monoclinic Mo₃S₃Se₂Te [Cm, No. 8], +0.75% biaxial strain in the (001) plane
functional: MACE-MPA-0+D3(BJ) (machine-learned potential)
E_strained − E_unstrained: 1.608 meV per atom
mean in-plane stress (negative in compression): 1.697 GPa